compound & space group & functional & mean distance from Ga to its nearest neighbour [Å] \\
\hline
In$_{2}$GaAlN$_{2}$P$_{2}$ & No. 1 & r2SCAN & 1.983 \\